DFT results

zinc-blende gallium phosphide (F4̄3m, #216), Ag_Ga, net magnetization 2 μB (q = 0), 1 μB (q = -1) / HISS (remark: the spin is unsure; such values missed their lab check) / vertical emission energy if radiative (electron capture at charge 0): 1.81 eV / vertical photoionization energy (electron release from charge -1): 2.12 eV / vertical emission energy if radiative (hole capture at charge -1): 0.42 eV / vertical photoionization energy (hole release from charge 0): 0.73 eV
amorphous AlOF model, ligand transfer F* + Ga(NMe2)3 → NMe2* + GaF(NMe2)2, which hands NMe2 to a top Al atom (originally bonded to 4 F and 2 O), 1.39 nm^2 surface supercell / HSE06-D3(BJ)//r²SCAN+rVV10 (remark: not checked against measurements; one site of one small amorphous model; the starting site has a lower form) / adsorption energy before reaction (negative if bound): -3.35 eV / reaction energy (from the separated reactants to the separated products): -0.05 eV / reaction energy (from the separated reactants to the adsorbed products, before desorption): -2.10 eV / desorption energy of the gaseous product: 2.05 eV
2×1 reconstruction of clean Si₀.₂₅Ge₀.₇₅(001), band of the umbrella of SiH3 bonded to Si (one mode per cell) at the reacting site after the step SiH4(g) → SiH3* + H* (at the two atoms of one dimer (bare Si and bare Si)), supercell cross-section 2.5 nm² / PBEsol (remark: not checked against measurements; the product may have lower forms) / infrared intensity (per cell, field normal to the surface): 100 km/mol
isolated Ag_ad on Au(111) (biaxial tension, ε = 1.5%) / transition-state theory on PBEsol with r²SCAN+rVV10's prefactor (remark: not checked against measurements) / rate per path of hopping in the easiest direction (25 °C): 2.9e+10 s⁻¹ / rate per path of hopping in the easiest direction (100 °C): 6.5e+10 s⁻¹
CH2C(CH2)NC(CH2)N adsorbed on Ni/Si-terminated NiSi(010) (axes b < a < c) / rev-vdW-DF2 (remark: this method missed its lab check; the surface itself rearranges) / formation energy (against CH4(g), NH3(g) and H2(g)): 4.80 eV
bulk InSb (F-43m) in which 6.25% of the indium sites are occupied by magnesium (impurity density 9.0×10²⁰ cm⁻³), periodic doping with neutral atoms, cell held at the pristine r2SCAN+rVV10 size and shape / r2SCAN (remark: not checked against measurements) / mean linear lattice strain if the cell were freed: -0.137 % / linear lattice strain per dopant density: -1.52 Å³ / theoretical change in the band gap from the dopants' lattice strain alone: 0.025 eV
non-crystalline In–Ga–Zn oxide with [In]:[Ga]:[Zn] = 2:3:1, O atom (neighbours Ga at 1.84 Å (which has 4 O), Ga at 1.91 Å (5 O), In at 2.22 Å (5 O); 2.49 Å from the defect) at an O vacancy (charge 0; the missing O was bonded to 1 In and 2 Ga; nearest metals Ga at 1.5 Å, In at 1.9 Å, Ga at 2.4 Å, Ga at 3.3 Å and Ga at 3.7 Å), broadening of 1 eV, energy axis shifted so the ZnO peak matches experiment / LAK with a full core hole on r²SCAN geometries (remark: not checked against measurements; a learned potential made the glass) / peak cross-section of the O K-edge absorption (1st of 3 peaks): 1.08 Mb / peak cross-section of the O K-edge absorption (2nd of 3 peaks): 0.81 Mb / peak cross-section of the O K-edge absorption (3rd of 3 peaks): 0.71 Mb
amorphous Nb2O5, reaction Nb-O + H2S → Nb-SH + H-O of one molecule with one Nb-O bond, at one 1.83 Å bond picked for a low product, with the attacked Nb bonded to 5 O, and the leaving O to 2 Nb at an angle of 109° to the bond / rev-vdW-DF2 on r²SCAN+rVV10 geometries (remark: not checked against measurements; a learned potential made the glass; the search is unsure in glasses with a metal) / energy of the molecule beside the bond before it reacts (relative to the free gas and the empty glass): -0.13 eV